First-principles data

## amorphous mixed oxide of indium, gallium and zinc in the atomic proportions 3:1:2, O atom (bonded to 2 In, 1 Ga and 1 Zn; 2.86 Å from the defect) at an O vacancy holding two H (charge 0; as two H on metals; the missing O was bonded to 2 In and 1 Ga; nearest metals In at 1.8 Å, Ga at 2.1 Å, In at 2.4 Å, Ga at 3.1 Å and Zn at 3.4 Å)
HSE06 on r2SCAN geometries results
remark: such values missed their lab check; a learned potential made the glass; includes a lasting rearrangement of the glass
oxygen-17 quadrupolar coupling C_Q: 3.29 MHz

## AlH2(Me-amd) adsorbed on Al-terminated θ-CuAl2(001), Me-amd: N,N'-dimethylacetamidinate
rev-vdW-DF2 results
ΔZPVE on adsorption: 0.03 eV
total net Bader charge summed over the adsorbate atoms: -1.82 e
ΔΦ (after minus before adsorption) at one adsorbate per 1.46 nm²: -0.58 eV
highest harmonic vibrational frequency of the adsorbate: 3004 cm-1

## amorphous InGaZnO4 (cooled at 3 K/ps), O atom (bonded to 2 In and 2 Zn; 3.72 Å from the defect) at interstitial H (charge -1; as H on metal; nearest metals Ga at 1.7 Å, Zn at 1.8 Å, Ga at 2.5 Å, In at 2.9 Å and In at 3.2 Å)
LAK on r2SCAN geometries results
remark: such values missed their lab check; a learned potential made the glass; usually not the lowest form at this charge
oxygen-17 quadrupolar coupling C_Q: -2.70 MHz

## reaction of Pt(CH$_{3}$)$_{2}$(CO)$_{2}$ with HCl to form Pt(CH$_{3}$)Cl(CO)$_{2}$ and CH$_{4}$ in the gas phase
ωB97X-D3(BJ) results
length of the newly formed Pt–Cl bond in the first product: 2.30 Å
MBO of the newly formed Pt–Cl bond in product 1: 0.77
Hirshfeld charge q(Pt) in the first product: 0.30 e
d(H–C) of the new bond in the second product: 1.10 Å
MBO of the newly formed H–C bond in product 2: 1.00